C-type scandium oxide, point defect C_O by HSE06 hybrid DFT → transition level above valence band (+4/+3) 2.67 eV, transition level below conduction band (+4/+3) 3.05 eV, transition level above valence band (+3/+2) 2.76 eV, transition level below conduction band (+3/+2) 2.96 eV, transition level above valence band (+2/+1) 2.99 eV, transition level below conduction band (+2/+1) 2.73 eV
pyrite-type magnesium ditelluride, point defect O_Te by HSE06 hybrid DFT → transition level above valence band (0/-1) 0.51 eV, transition level below conduction band (0/-1) 1.31 eV, transition level above valence band (-1/-2) 0.80 eV, transition level below conduction band (-1/-2) 1.02 eV
Al4As4CdSe (R3m), point defect V_Cd by DD-RSH-CAM (remark: further charges may be stable) → transition level above valence band (+1/-1) 0.14 eV, transition level below conduction band (+1/-1) 2.28 eV, transition level above valence band (-1/-2) 1.22 eV, transition level below conduction band (-1/-2) 1.20 eV
pabstite (BaO9Si3Sn), point defect Sn_Ba by r²SCAN with HSE06 band edges (remark: further charges may be stable) → transition level above valence band (0/-1) 5.15 eV, transition level below conduction band (0/-1) 0.64 eV
α-titanium nitride iodide, point defect H_i by HSE06 hybrid DFT → transition level above valence band (+1/0) 0.55 eV, transition level below conduction band (+1/0) 0.00 eV
Sr2Hf3O8 (C2/m), Hf vacancy, site 4h at 0 0.26 0.5 by r²SCAN with HSE06 band edges (remark: further charges may be stable) → transition level above valence band (0/-1) 1.51 eV, transition level below conduction band (0/-1) 4.44 eV, transition level above valence band (-1/-2) 2.12 eV, transition level below conduction band (-1/-2) 3.84 eV, transition level above valence band (-2/-4) 2.39 eV, transition level below conduction band (-2/-4) 3.56 eV
clinopyroxene magnesium metagermanate, point defect H_i by DD-RSH-CAM → transition level above valence band (+1/-1) 5.56 eV, transition level below conduction band (+1/-1) 1.07 eV
potassium lanthanum sulfide (KLaS2) (R-3m), point defect N_S by r²SCAN+rVV10 with HSE06 band edges → transition level above valence band (+2/+1) 0.92 eV, transition level below conduction band (+2/+1) 2.56 eV, transition level above valence band (+1/0) 1.12 eV, transition level below conduction band (+1/0) 2.37 eV, transition level above valence band (0/-1) 1.26 eV, transition level below conduction band (0/-1) 2.22 eV